DFT results

Ge2 Nb2 Ni1 Pt1 (P21/c, monoclinic) (SL with (m, n) = (2, 2)) was studied in r²SCAN, where its average distance from Ni to its 4 nearest neighbors equals 2.382 Å and its average distance from Pt to its 4 nearest neighbors equals 2.486 Å.